[DFT (LDA)] CaF2 (space group Fm-3m), Si substituting for Ca, 1 in 8: unit-cell parameter a = 5.354 Å, average bond length at the dopant site (8 nearest neighbors) = 2.355 Å, relative change in volume per atom = 1.243 %
[r2SCAN+D3(BJ)] ordered WS0.5Se1.5 (space group P3m1): unit-cell parameter a = 3.265 Å, c = 12.90 Å
[DFT-PBE] ordered Sn0.125Si0.875C (space group Pm): unit-cell parameter a = 5.479 Å, cell length b = 3.159 Å, c = 10.36 Å
[DFT-r2SCAN] SrBiO2Cl (space group Cmcm), chlorine-site selenium, with 25% selenium: unit-cell parameter a = 5.773 Å, cell length b = 12.71 Å, c = 5.622 Å, average bond length at the dopant site (16 nearest neighbors) = 3.632 Å, relative change in volume per atom = 2.584 %
[DFT-PBE] TiMoCS (space group P-6m2), sulfur-site phosphorus (next to 6 Mo), with 25% phosphorus: unit-cell parameter a = 3.206 Å, c = 11.34 Å, average bond length at the dopant site (6 nearest neighbors) = 2.535 Å, relative change in volume per atom = -0.619 %
[DFT-PBE] ordered Zr0.5Ti0.5Si2 (space group Amm2), zirconium-site scandium, with 20% scandium: unit-cell parameter a = 3.620 Å, cell length b = 3.627 Å, c = 14.24 Å, average bond length at the dopant site (10 nearest neighbors) = 2.798 Å, relative change in volume per atom = -0.042 %
[DFT (LDA)] SrLaCuO4 (space group I4mm): unit-cell parameter a = 3.783 Å, c = 12.18 Å, mass per unit volume = 6.744 g/cm^3, nearest-neighbor distance averaged over all atoms = 2.067 Å, shortest interatomic distance = 1.894 Å
[DFT-PBE] BiSbSeTe2, two-dimensional (2D) nanosheet: unit-cell parameter a = 4.282 Å, cell length b = 7.431 Å, separation of the outermost nuclei along the surface normal = 7.208 Å
[DFT-PBE] W2MoN3 (space group Cm): unit-cell parameter a = 7.605 Å, cell length b = 2.872 Å, c = 5.755 Å, mass per unit volume = 13.59 g/cm^3, nearest-neighbor distance averaged over all atoms = 2.166 Å, conventional unit-cell parameter β = 100.6 °
[DFT-r2SCAN] MnBi2Se4 (space group P-1), bismuth-site antimony (7-fold site), sublattice concentration 1/8 (remark: not the ground state): unit-cell parameter a = 4.069 Å, cell length b = 6.969 Å, c = 14.23 Å, average bond length at the dopant site (7 nearest neighbors) = 3.140 Å, relative change in volume per atom = 0.130 %
[DFT-PBEsol] ordered ZnS0.8Se0.2 (space group Cm), zinc-site gold (site 4 of 5), sublattice concentration 1/15: unit-cell parameter a = 12.76 Å, cell length b = 3.824 Å, c = 9.394 Å, average bond length at the dopant site (4 nearest neighbors) = 2.438 Å, relative change in volume per atom = 0.562 %
[DFT-PBE] ordered CdSn0.5Ge0.5O3 (space group R3): unit-cell parameter a = 5.471 Å, c = 13.68 Å